With r2SCAN+rVV10, we obtain for a Si atom (bonded to C and 3 Cl) of intact adsorbed SiMeCl3 on p(2×2)-O/Ir(111) (0.25 ML, fcc hollow) (coverage 0.98 per nm²) (remark: at best metastable, as a reacted form is lower) an interatomic distance between bonded Si and C atoms of 1.83 angstrom, a distance from Si to its nearest bonded Cl neighbour of 2.03 angstrom, a longest Si–Cl bond length of 2.10 angstrom and a height relative to the topmost heavy atom of the surface before adsorption of 2.8 angstrom.
Calculations on a Si atom (in C6H18Cl2GeSbSi2; bonded to 3 C and Sb; one of 2 alike) of the adsorbed product of the step O-GeCl3* + Sb(SiMe3)3 → O-GeCl2(Sb(SiMe3)2)* + SiMe3Cl (earlier: GeCl4 binds at O-H and loses Cl as HCl) on α-cristobalite SiO2(101) slab with single (Q3) silanols at a coverage of 4.9 nm⁻² (coverage 0.61 per nm²) with r2SCAN+rVV10 (remark: the product may have lower forms) yield an interatomic distance between bonded Si and C atoms of 1.87 angstrom, an interatomic distance between bonded Si and Sb atoms of 2.62 angstrom and a height relative to the topmost heavy atom of the surface before adsorption of 3.0 angstrom.